r2SCAN+rVV10 predicts that C$_{12}$H$_{21}$ClN$_2$O (space group P-1) has a theoretical band gap of 4.15 eV.
HSE06 hybrid DFT gives C$_6$H$_4$BF$_3$N$_2$Se (space group P-1) a theoretical band gap of 2.69 eV.
HSE06 hybrid DFT gives sodium silver uranium selenide (Na$_2$AgU$_2$Se$_6$) (space group C2/m) a theoretical band gap of 0.52 eV.
HSE06 hybrid DFT predicts that C34 Co1 O4 (space group R-3m) has a theoretical band gap of 1.74 eV.
HSE06 hybrid DFT predicts that the Ni-Rh-Zn compound Ni$_2$Rh$_2$Zn (space group C2/m) has a theoretical band gap of 0.00 eV.
HSE06 hybrid DFT gives bismuth nickel telluride (BiNiTe) (space group P2$_1$3) a theoretical band gap of 0.00 eV.
HSE06 hybrid DFT gives cesium thallium cadmium fluoride (Cs$_2$Tl$_2$CdF$_6$) (space group C2/m) a theoretical band gap of 4.93 eV.
r2SCAN+U predicts that cerium nickel plutonium oxide (CeNiPuO$_6$) (space group P-31c) has a theoretical band gap of 1.39 eV.
r2SCAN meta-GGA gives the La-Ni-Au compound LaNiAu$_2$ (space group Cmcm) a theoretical band gap of 0.00 eV.
HSE06 hybrid DFT predicts that As2 Fe2 O9 Rb2 (space group Pnma) has a theoretical band gap of 2.97 eV.
HSE06 hybrid DFT gives iron zinc germanide (Fe$_3$ZnGe) (space group R-3m) a theoretical band gap of 0.00 eV.
HSE06 hybrid DFT gives Sn₂Mg₂K₃Rb (space group Pm) a theoretical band gap of 0.44 eV.